DFT results

Task: estimate the rev-vdW-DF2 result for a (11-20)-oriented surface of CsRbPtC2 in P3m1, no. 156 (11.0 Å film) (remark: doubtful: it includes the strain energy of another functional's geometry).
Answer: specific surface energy 0.36 J m-2

Task: estimate the r2SCAN result for arsenic incorporated on the nitrogen sublattice (site 1 of 2) in Ti2NbMo3N6 in R3, no. 146 (1 in 24).
Answer: substitution energy 4.55 eV

Task: estimate the PBEsol result for a (110)-oriented surface of Na5Cl4Br in C2/m, no. 12 (11.4 Å film).
Answer: calculated bandgap 4.29 eV

Q: What does PBEsol give for Mo3Co5 in Cmmm, no. 65?
A: The atomic volume is 11.9 Å³ per atom.

Task: estimate the HSE06 result for HfTiZr4Ga4 in P4/m, no. 83.
Answer: atomic volume 19.4 Å³ per atom

Q: What does r2SCAN+SOC give for the (110) surface of Sc3Ir2Zn in P4/mmm (6.7 Å film) (remark: doubtful: it includes the strain energy of another functional's geometry)?
A: The specific surface energy is 1.69 J m-2.

Task: estimate the PBEsol result for Sc4Cu3Ag3 in Amm2, no. 38.
Answer: incompressibility 102 GPa

Q: What does PBEsol give for the (11-20) surface of ScInSe2 in R3m (7.6 Å film)?
A: The specific surface energy is 0.53 J m-2.

Q: What does LDA give for a neutral V vacancy in V3P in Pm-3n (32-atom cell) (remark: doubtful: the average over energy may be far from the value at the Fermi level itself, and can even change the other way)?
A: The mean density of states in a window of roughly ±0.4 eV centred on EF is 0.778 states/eV per atom.

Q: What does r2SCAN+rVV10 give for vanadium incorporated on the bismuth sublattice in rhombohedral bismuth iron oxide (1 in 8)?
A: The total spin moment per cell is 2 μ_B and the maximum site-projected spin moment is 3.863 μ_B.

Task: estimate the TASK result for an ultrathin sheet of plumbous oxide in P6_3mc, no. 186 (1 layer).
Answer: hole conductivity effective mass (directional harmonic mean) 1.871 m₀

Q: What does HSE06 give for Ga3AlAs3Sb in Cm, no. 8?
A: The calculated bandgap is 0.67 eV.

Q: What does HSE06 give for Ru2Co3Ni in P3m1, no. 156 (remark: doubtful: it includes the strain energy of another functional's geometry)?
A: The E_form is 0.05 eV per atom.

Task: estimate the HSE06 result for the neutral vanadium vacancy in VIr7 in Fm-3m, no. 225 (32-atom cell, Ir-rich) (remark: doubtful: it includes the strain energy of another functional's geometry).
Answer: E_f 1.19 eV

Task: estimate the LDA result for gold incorporated on the platinum sublattice in Pt4Cu3Al in C2/m, no. 12 (1 in 16) (remark: doubtful: it includes the strain energy of another functional's geometry).
Answer: substitution energy 0.37 eV

Task: estimate the r2SCAN+rVV10+SOC result for a neutral molybdenum-on-rhenium antisite (next to 6 S) in MoReS3Se in Cm, no. 8 (24-atom cell) (remark: doubtful: the average over energy may be far from the value at the Fermi level itself, and can even change the other way).
Answer: mean density of states in a window of roughly ±0.4 eV centred on EF 0.410 states/eV per atom